Computed values

half-Heusler BiCePt by r2SCAN+rVV10 -> ΔH_f -1.1 eV atom⁻¹
F₆NbSr (R3̄m) by DFT-r2SCAN -> volume 21 Å^3/atom
Ge₆Os₇Tm₄ (Im3̄m) by DFT-r2SCAN -> ⟨V_Bader⟩(Tm) 13.2 Å3, ⟨V_Bader⟩(Os) 19.3 Å3, ⟨V_Bader⟩(Ge) 15.9 Å3
NiO₈P₂Sb (P2₁/m) by r2SCAN+U -> main component V_zz of the EFG tensor at Ni -9.82 ×10²¹ V/m², EFG asymmetry parameter η at the Ni site 0.04, unsigned quadrupole coupling constant (QCC) of Ni 38.5 MHz, highest Ni NQR frequency 19.2 MHz, main component V_zz of the EFG tensor at Sb -4.67 ×10²¹ V/m², EFG asymmetry parameter η at the Sb site 0.07
Pd₃Pt₃Sn₂ (Pmmm) by DFT-r2SCAN -> imaginary part of the interband dielectric function at 3 eV 15, imaginary part of the interband dielectric function at 5 eV 6.6
S₄SbY₆ (Cmcm) by DFT-r2SCAN -> ⟨V_Bader⟩(Y) 17.3 Å3, ⟨V_Bader⟩(Sb) 42.5 Å3, ⟨V_Bader⟩(S) 27.1 Å3
CuGdSTe (P2₁/c) by DFT-r2SCAN -> unsigned quadrupole coupling constant (QCC) of S 4.98 MHz, highest S NQR frequency 2.63 MHz
In₄LaPd₂Sr (Amm2) by DFT-r2SCAN -> main component V_zz of the EFG tensor at Sr 4.65 ×10²¹ V/m², EFG asymmetry parameter η at the Sr site 0.59, unsigned quadrupole coupling constant (QCC) of Sr 34.3 MHz, highest Sr NQR frequency 5.55 MHz, main component V_zz of the EFG tensor at La 9.97 ×10²¹ V/m², EFG asymmetry parameter η at the La site 0.11
FeMn₂Ti₃ (P4/mmm) by DFT-r2SCAN -> shortest Ti–Fe bond length 2.58 Å, shortest Ti–Mn bond length 2.60 Å
AmBa₂O₆Sb (R3̄) by DFT-r2SCAN -> main component V_zz of the EFG tensor at Ba 2.72 ×10²¹ V/m², EFG asymmetry parameter η at the Ba site 0.00, unsigned quadrupole coupling constant (QCC) of Ba 15.5 MHz, highest Ba NQR frequency 7.77 MHz, main component V_zz of the EFG tensor at Sb -0.14 ×10²¹ V/m², EFG asymmetry parameter η at the Sb site 0.00
C12H8CoN4 (C2/c) by r2SCAN+rVV10 -> G-modulus 11.9 GPa, modulus of elasticity 30.0 GPa, Poisson ratio 0.26, mass density 1.73 g/cm3, bulk modulus −V(∂P/∂V) 8.8 GPa, universal anisotropy index A^U 16
Cd₂Cl₆Sr (P3̄1m) by DFT-HSE06 -> calculated min. direct gap 5.52 eV, calculated E_g (with SOC) 5.30 eV
fenaksite (FeKNaO₁₀Si₄) by r2SCAN+U -> electron DOS mass m_de 0.41 m_e, electron effective density of states (Nc) at 300 K 6.6e+18 cm⁻³, energy distance to the next-lowest conduction band with the same spin orientation 0.83 eV, separation between E_c↑ and E_c↓ 0.03 eV, hole density-of-states effective mass 18 m_e, effective density of states in the valence band at 300 K 1.9e+21 cm⁻³
AlCo₂U₂ (P4/mbm) by DFT-r2SCAN -> volume-specific absorption cross-section σ_abs/V of a small sphere in H₂O (400–700 nm) 11 μm²/μm³, volume-specific absorption cross-section σ_abs/V of a small sphere in H₂O (700–1350 nm) 3.5 μm²/μm³
Ni3RuSi4 (Pm) by DFT-r2SCAN -> volume-specific absorption cross-section σ_abs/V of a small sphere in H₂O (400–700 nm) 12 μm²/μm³, volume-specific absorption cross-section σ_abs/V of a small sphere in H₂O (700–1350 nm) 5.1 μm²/μm³
C₈H₁₆Ag₂N₈Pt (P1̄) by r2SCAN with spin–orbit coupling -> E_g (r2SCAN+SOC) 2.55 eV